Calculated properties

Task: estimate the Tersoff (force field) result for ordered Si0.5Ge0.5 (P3m1).
Answer: bulk modulus 86 GPa

Q: What does DFT (PBEsol) give for pyrochlore Lu2Hf2O7 (Fd-3m)?
A: The bulk modulus is 182 GPa.

Q: What does RPBE give for Sc3LaO6 (R3)?
A: The bulk modulus is 136 GPa.

Q: What does MACE-MPA-0 (machine-learned potential) give for Ti2Pt2GeSi (R3m)?
A: The bulk modulus is 169 GPa.

Task: estimate the PET-OMat-S (machine-learned potential) result for ordered GaP0.8As0.2 (R3m).
Answer: bulk modulus 72 GPa

As measured, unstrained CdSe (P63mc) has a bulk modulus of 53 GPa.
Q: What does r2SCAN meta-GGA give for CdSe (F-43m) (on the lattice of CdS)?
A: The bulk modulus is 90 GPa.

Q: What does DFT (PBEsol) give for NaTa3O8 (Pmmn)?
A: The bulk modulus is 68 GPa.

Q: What does MACE-MPA-0 (machine-learned potential) give for HfNb3Ge4 (Pmmn)?
A: The bulk modulus is 159 GPa.

Q: What does SevenNet-l3i5 (machine-learned potential) give for Co15Al4 (P4/mmm)?
A: The bulk modulus is 158 GPa.

Task: estimate the PET-OMAD-S (machine-learned potential) result for HfMoSi (Ima2).
Answer: bulk modulus 170 GPa

Task: estimate the PET-OMAD-S (machine-learned potential) result for TiWAl4 (Amm2).
Answer: bulk modulus 123 GPa

Task: estimate the SevenNet-0 (machine-learned potential) result for HfPd5 (F-43m).
Answer: bulk modulus 150 GPa

Task: estimate the rev-vdW-DF2 result for WSSe (P-6m2).
Answer: bulk modulus 55 GPa

Q: What does MACE-MPA-0 (machine-learned potential) give for ordered Si0.5Sn0.5 (R-3m)?
A: The bulk modulus is 54 GPa.

In experiments on HfN (Fm-3m), the bulk modulus is 306 GPa (rock salt).
Task: estimate the SCAN result for rocksalt HfN.
Answer: bulk modulus 292 GPa

Task: estimate the SevenNet-l3i5 (machine-learned potential) result for Ti2Ta3NbN6 (P-6m2).
Answer: bulk modulus 285 GPa

Task: estimate the DFT (PBE) result for BaFe2HfO6 (P4/mmm).
Answer: bulk modulus 152 GPa

Task: estimate the revPBE result for BaTaS3 (P63/mmc).
Answer: bulk modulus 46 GPa

Task: estimate the SevenNet-l3i5 (machine-learned potential) result for CoNi2Mn (P2/m).
Answer: bulk modulus 150 GPa

Task: estimate the PET-MAD-S 1.6 (machine-learned potential) result for YSc4N5 (I4/m).
Answer: bulk modulus 180 GPa

Task: estimate the DFT (PBEsol) result for Ce2GdO3 (P-3m1).
Answer: bulk modulus 161 GPa

Q: What does PET-OMat-S (machine-learned potential) give for GdLaPd4 (F-43m)?
A: The bulk modulus is 112 GPa.

Task: estimate the PET-MAD-S 1.6 (machine-learned potential) result for Cd10SSe8Te (Cm).
Answer: bulk modulus 47 GPa

Task: estimate the DFT (PBE) result for AuCu3-type YIn3 (Pm-3m).
Answer: bulk modulus 54 GPa